Computed values

With DFT-PBE, we obtain for a sheet of BiScS3 an electron affinity of 4.4 eV.